DFT results

BaCaBr4 in P2/c; r2SCAN+rVV10 shifted to the HSE06 gap; refractive index at 589 nm (at 35° from c): 1.81; refractive index at 589 nm (along b): 1.82; refractive index at 589 nm (at 46° from a): 1.83
SrSAt in No. 12; r2SCAN shifted to the HSE06 gap + SOC; refractive index at 589 nm (at 38° from a): 2.09; refractive index at 589 nm (along b): 2.10; refractive index at 589 nm (at 23° from c): 2.62
Hf2WO4(PO4)2 in Pbcn; r2SCAN shifted to the HSE06 gap; refractive index at 589 nm (along a): 1.74; refractive index at 589 nm (along b): 1.75; refractive index at 589 nm (along c): 1.75
KSc(SeO3)2 in P63mc; r2SCAN shifted to the HSE06 gap; refractive index at 589 nm (across c): 1.87; refractive index at 589 nm (along c): 1.69
NaBiVCl$_{6}$ in No. 163; r2SCAN+U+rVV10 shifted to the HSE06 gap; refractive index at 589 nm (across c): 2.00; refractive index at 589 nm (along c): 1.93
ZnC4N2S4O8F12 in P21/c; r2SCAN+rVV10 shifted to the HSE06 gap; refractive index at 589 nm (at 9° from c): 1.56; refractive index at 589 nm (along b): 1.59; refractive index at 589 nm (nearly perpendicular to the bc plane): 1.61
NaCd$_{2}$Zn$_{2}$P$_{3}$ in No. 166; r2SCAN shifted to the HSE06 gap; refractive index at 589 nm (across c): 3.73; refractive index at 589 nm (along c): 3.58
Tl2PbIn2Cl6 in C2/m; r2SCAN+rVV10 shifted to the HSE06 gap; refractive index at 589 nm (nearly perpendicular to the ab plane): 2.17; refractive index at 589 nm (at 5° from a): 2.19; refractive index at 589 nm (along b): 2.30
VHSeS in No. 160; r2SCAN+rVV10 shifted to the HSE06 gap; refractive index at 589 nm (across c): 4.45; refractive index at 589 nm (along c): 3.56
Ge$_{2}$SeS in No. 26; r2SCAN+rVV10 shifted to the HSE06 gap; refractive index at 589 nm (along a): 4.11; refractive index at 589 nm (along b): 4.22; refractive index at 589 nm (along c): 4.46
ZnSnF$_{4}$ in No. 15; r2SCAN shifted to the HSE06 gap; refractive index at 589 nm (along b): 1.65; refractive index at 589 nm (at 7° from c): 1.65; refractive index at 589 nm (nearly perpendicular to the bc plane): 1.69
CsBi(SeO4)2 in R-3; r2SCAN shifted to the HSE06 gap; refractive index at 589 nm (across c): 1.81; refractive index at 589 nm (along c): 1.82